Q: What does PET-OMat-S (machine-learned potential) give for BaMg2Cu3 (P4/mmm)?
A: The lowest zone-center optical phonon frequency (negative if imaginary) is 55.87 1/cm.

Task: estimate the PET-OMAD-S (machine-learned potential) result for In2GaBSb4 (I-42m).
Answer: lowest zone-center optical phonon frequency (negative if imaginary) 52.10 1/cm

Task: estimate the Stillinger-Weber (force field) result for CdHg2S2Se (R3m).
Answer: lowest zone-center optical phonon frequency (negative if imaginary) 47.48 1/cm

Task: estimate the PBEsol result for Fr4HgP2 (R-3m).
Answer: lowest zone-center optical phonon frequency (negative if imaginary) 26.64 1/cm

Task: estimate the rVV10 result for C4H6O2S2 (P-1).
Answer: lowest zone-center optical phonon frequency (negative if imaginary) 54.08 1/cm

Q: What does SevenNet-0+D3(BJ) (machine-learned potential) give for CO2 (P42/mnm)?
A: The lowest zone-center optical phonon frequency (negative if imaginary) is 107.3 1/cm.

Task: estimate the PET-OMat-S (machine-learned potential) result for HfV3O6 (R-3).
Answer: lowest zone-center optical phonon frequency (negative if imaginary) 108.7 1/cm

Q: What does PET-OMAD-S (machine-learned potential) give for In2HfC (P63/mmc) (remark: doubtful: it relaxed to a cell whose proportions differ from the given one's by over 8%)?
A: The lowest zone-center optical phonon frequency (negative if imaginary) is 54.14 1/cm.

Q: What does N12 give for HfTiNbPb (P4mm)?
A: The lowest zone-center optical phonon frequency (negative if imaginary) is 98.74 1/cm.

Task: estimate the rVV10 result for C18H10Te4 (P-1) (at 4.5 GPa).
Answer: lowest zone-center optical phonon frequency (negative if imaginary) 45.80 1/cm

Task: estimate the PET-OMat-S (machine-learned potential) result for Fe2Pd8Ga (C2/m).
Answer: lowest zone-center optical phonon frequency (negative if imaginary) 83.17 1/cm

Q: What does PBEsol give for Zr2CoIn8 (P4/mmm)?
A: The lowest zone-center optical phonon frequency (negative if imaginary) is 53.34 1/cm.

Q: What does PET-OMat-S (machine-learned potential) give for BaCr3O4 (Cmmm) (remark: not the ground state)?
A: The lowest zone-center optical phonon frequency (negative if imaginary) is 91.63 1/cm.

Task: estimate the PBEsol result for Li2Ge2Se3 (C2/m).
Answer: lowest zone-center optical phonon frequency (negative if imaginary) -35.99 1/cm

Task: estimate the PET-OMAD-S (machine-learned potential) result for NiAl3 (Pmmm) (+1.6% biaxial (001) strain at constant perpendicular cell length).
Answer: lowest zone-center optical phonon frequency (negative if imaginary) 142.4 1/cm

Task: estimate the SevenNet-0 (machine-learned potential) result for Cd3Be3S2Se4 (P3m1).
Answer: lowest zone-center optical phonon frequency (negative if imaginary) 25.50 1/cm